First-principles data

When O atom adsorbed on the clean Co(0001) surface (areal density of adsorbates: 1.19 nm⁻²) is calculated with rev-vdW-DF2, the shortest interfacial O-Co bond, adsorbate O to substrate Co is 1.85 Å.